Computed values

r2SCAN predicts that the (10-11) surface of ErOs2 (space group P63/mmc) (ending in Os over ErOs) has a vacuum work function of 3.6 eV.

r2SCAN gives the (101) Al$_{4}$Ag$_{8}$La surface (space group #139) (outermost layer Ag, subsurface Ag and Ag$_{2}$Al$_{2}$) a vacuum work function of 4.2 eV.

r2SCAN predicts that the (110) InCu$_{2}$Tm$_{2}$ surface (space group #127) (outermost layer half a plane of Tm, subsurface 2 In) has a vacuum work function of 4.0 eV.

r2SCAN gives the (10-10) Cu$_{2}$Pd$_{3}$Ba surface (space group #191) (outermost layer BaPd, subsurface Cu) a vacuum work function of 2.8 eV.

r2SCAN gives the (10-11) Rh$_{4}$FeGe$_{2}$ surface (space group #166) (outermost layer Rh, subsurface Ge, Rh and Fe) a vacuum work function of 4.4 eV.

r2SCAN gives the (021) RuZr$_{3}$O surface (space group #63) (outermost layer Zr, subsurface O) a vacuum work function of 3.1 eV.

r2SCAN gives the (001) surface of La6Ir2O (space group P21/c) (ending in half a plane of O over 2 La) a vacuum work function of 2.5 eV.

r2SCAN gives the (110) surface of Y3Ru4Ge13 (space group Pm-3n) (ending in 3 Ge over Ru2Ge) a vacuum work function of 4.3 eV.

r2SCAN gives the (001) ErCeS$_{3}$ surface (space group #11) (outermost layer S, subsurface S and Ce) a vacuum work function of 5.8 eV.

r2SCAN predicts that the (100) In$_{2}$IrBa surface (space group #63) (outermost layer In2IrBa, subsurface In2IrBa) has a vacuum work function of 3.4 eV.

r2SCAN predicts that the (10-11) YbTlS$_{2}$ surface (space group #166) (outermost layer half a plane of Tl, subsurface S) has a vacuum work function of 5.0 eV.

r2SCAN gives the (110) TaTi$_{3}$C$_{4}$ surface (space group #221) (outermost layer half a plane of Ti$_{2}$C$_{2}$, subsurface TiTaC$_{2}$) a vacuum work function of 3.8 eV.